First-principles data

Formula & System & Functional & Remark & E$_{slab}$+ads − E$_{slab}$ − E$_{ads}$,free [eV] \\
\hline
trisilylamine adsorbed on amorphous SiO2 with 4.1 Si-CH3 per nm² & coverage 0.69 per nm², intact & RPBE-D3//r2SCAN+rVV10 & not checked against measurements; one small patch, and a learned potential made the glass & -0.59 \\